When Nb5O2 in I4/mmm is calculated with rVV10, the frequency of the lowest Γ-point optical mode (negative values denote imaginary frequencies) is 74.99 cm⁻¹.
When C24H12B2N4S4 in P-1, #2 (at 2 GPa) is calculated with rVV10, the frequency of the lowest Γ-point optical mode (negative values denote imaginary frequencies) is 42.71 cm⁻¹.
When PbHfSiO5 in C2/c, #15 is calculated with MACE-MPA-0 (machine-learned potential), the frequency of the lowest Γ-point optical mode (negative values denote imaginary frequencies) is 18.14 cm⁻¹.
When Co2Pt2Ni in Imm2, #44 is calculated with EAM (force field), the frequency of the lowest Γ-point optical mode (negative values denote imaginary frequencies) is 75.44 cm⁻¹.
We ran PBEsol on V2PdAu in P4/mmm, #123 and found that its frequency of the lowest Γ-point optical mode (negative values denote imaginary frequencies) is 59.98 cm⁻¹.
We ran r2SCAN on CsKOsO4 in I-4, #82 and found that its frequency of the lowest Γ-point optical mode (negative values denote imaginary frequencies) is 59.68 cm⁻¹.
We ran PBEsol on Ta4Nb3 in P6/mmm, #191 and found that its frequency of the lowest Γ-point optical mode (negative values denote imaginary frequencies) is 75.02 cm⁻¹.
We ran PBEsol on Ti2CdI4 in C2/m, #12 and found that its frequency of the lowest Γ-point optical mode (negative values denote imaginary frequencies) is 19.69 cm⁻¹.